Calculated properties

We ran optB86b-vdW on C15 HfCo₂ (Fd3̄m) and found that its magnetic moment is 0.23 μB/atom.